Simulation summary

PBEsol predicts that MgCd3STe3 (Pm) has a bulk modulus of 43 GPa.

HSE06 predicts that Lu2Sn (P6_3/mmc, hexagonal) has a bulk modulus of 62 GPa.

PBEsol gives MgZnSeTe (Cc, monoclinic) a bulk modulus of 48 GPa.

rVV10 gives ScGeSbS4 (R3m, rhombohedral) a bulk modulus of 39 GPa.